DFT results

r2SCAN+rVV10 shifted to the HSE06 gap predicts that Ag$_2$ScAlTe$_4$ (I$\bar{4}$, No. 82) has a computed onset above band gap of 0.35 eV, an onset of direct absorption at 10 per μm of 2.62 eV, a direct absorption at 589 nm of 0.00 per μm and an efficiency of an ideal solar cell 0.5 μm thick by direct absorption of 10.3 %.

r2SCAN gives AgZn$_2$AlO$_4$ (I$\bar{4}$2m, No. 121) an electrons per atom (filled shells, Ag 4d) of 9.9, a band centre from the valence band top (filled shells, Ag 4d) of -1.89 eV, an electrons per atom (filled shells, Zn 3d) of 9.9, a band centre from the valence band top (filled shells, Zn 3d) of -5.27 eV, an electrons per atom (filled shells, Al 3p) of 0.8 and a band centre from the valence band top (filled shells, Al 3p) of -4.66 eV.

r2SCAN+U predicts that K2Mn2(SO4)3 (P213) has an energy above hull of 0.0 meV/atom and a density of 3.03 g/cm³. In experiments on it, the density is 3.02 g/cm³ (manganolangbeinite).

r2SCAN predicts that YCu$_2$GaSi (I4mm, No. 107) has a permittivity at 633 nm (ε1) of -0.17 and a permittivity at 633 nm (ε2) of 14.

r2SCAN+U gives Cs$_2$LiMnO$_4$ (Cmc2$_1$, No. 36) a largest spin moment within a sphere of 1.54 μB, a mean spin splitting in the top 1 eV of filled states of 0.001 eV, a mean spin splitting in the bottom 1 eV of empty states of 0.003 eV and a best other order less best altermagnet of 0.0 meV per magnetic atom.

HSE06 gives Hf$_2$CoCuSn$_2$ (P3m1, No. 156) a computed band gap of 0.00 eV.

r2SCAN gives Bi$_2$Nb$_3$S$_6$ (P6$_3$/mcm, No. 193) a colour CIELAB (L*) of 66, a colour CIELAB (a*) of 4, a colour CIELAB (b*) of -4 and a colour CIELAB (C*) of 6.

r2SCAN predicts that Ca$_2$IrZn$_3$Ga$_4$ (P$\bar{4}$m2, No. 115) has an energy of formation of -0.43 eV per atom.

HSE06 predicts that kieserite-type CoSeO4·H2O has a computed band gap of 4.44 eV.

r2SCAN+rVV10 gives Rb$_2$Pu$_2$HfSe$_6$ (C2/m, No. 12) a magnetisation of 0.33 T.

r2SCAN+rVV10 gives CaLa2HfAs4 (P2/m) a states at Fermi level with spin-orbit coupling of 0.12 per eV per atom.

r2SCAN gives Nd2SnS5 (Pbam) a mean Bader basin volume (Nd) of 18.3 Å³, a mean Bader basin volume (Sn) of 14.9 Å³ and a mean Bader basin volume (S) of 25.1 Å³.